Simulation summary

trigonal SiC (P3m1), [11-20], [0001] shear strain component = +1.5% / mBJ / strong-absorption onset (α = 10 μm⁻¹): 5.569 eV / reflectance (589 nm): 18.64 % / real part of the complex refractive index at 589 nm: 2.520 / extinction coefficient k at 589 nm: 0.000 / real part of the complex refractive index at 193 nm: 3.817 / extinction coefficient k at 193 nm: 0.722; vs experimental value: unstrained SiC (wurtzite, P63mc): refractive index 2.648 (at 589.5 nm)
HSbS2 (C2/m) / SCAN / strong-absorption onset (α = 10 μm⁻¹): 2.485 eV / reflectance (589 nm): 31.11 % / real part of the complex refractive index at 589 nm: 3.498 / extinction coefficient k at 589 nm: 0.280 / real part of the complex refractive index at 193 nm: 1.264 / extinction coefficient k at 193 nm: 1.677
In3Al3As5Sb (P3m1), on the lattice of In3Al3P5Sb / DFT (r2SCAN) / strong-absorption onset (α = 10 μm⁻¹): 2.549 eV / reflectance (589 nm): 32.16 % / real part of the complex refractive index at 589 nm: 3.607 / extinction coefficient k at 589 nm: 0.210 / real part of the complex refractive index at 193 nm: 1.360 / extinction coefficient k at 193 nm: 2.722
monoclinic AgGaOS (P2_1/c) / evGW0@r²SCAN / strong-absorption onset (α = 10 μm⁻¹): 3.792 eV / reflectance (589 nm): 17.54 % / real part of the complex refractive index at 589 nm: 2.442 / extinction coefficient k at 589 nm: 0.002 / real part of the complex refractive index at 193 nm: 2.587 / extinction coefficient k at 193 nm: 1.520